Simulation summary

We ran PBEsol+DMFT on the neutral manganese self-interstitial in MnPd5As (space group P4/mmm) (28-atom simulation cell) and found that its largest lasting moment of a d shell in the paramagnet is 4.257 μB and its largest instantaneous moment of a d shell is 4.318 μB.